Computed values

Compound; Space group; Case; Theory; Result; measured
MgPb2SnS4; C2/m; at 3 GPa; HSE06; "lattice constant a 13.34 Å; lattice constant b 3.984 Å; lattice constant c 6.986 Å; density 6.238 g/cm³; mean distance to the nearest neighbour 2.708 Å; mean distance from the S site to its 6 nearest neighbours 2.842 Å"; -
hexagonal lithium chloride; P6₃/mmc, No. 194; -; r²SCAN; "lattice constant a 4.162 Å; lattice constant c 5.235 Å; density 1.793 g/cm³; mean distance to the nearest neighbour 2.403 Å; mean distance from Li to its 5 nearest neighbours 2.489 Å"; LiCl (rock-salt, Fm-3m): density = 2.07 g/cm³
tetragonal Hf₂CrAuC; P4/mmm, No. 123; P = 4 GPa; r²SCAN; "lattice constant a 4.473 Å; lattice constant c 3.792 Å; density 13.53 g/cm³; mean distance to the nearest neighbour 2.239 Å; mean distance from the Hf site to its 2 nearest neighbours 2.236 Å"; -
triclinic MgGaAlSe₂Te₂; P1, No. 1; -; r²SCAN; "lattice constant a 5.974 Å; lattice constant b 6.042 Å; lattice constant c 6.970 Å; density 4.348 g/cm³; mean distance to the nearest neighbour 2.501 Å; mean distance from Se to its 3 nearest neighbours 2.483 Å"; -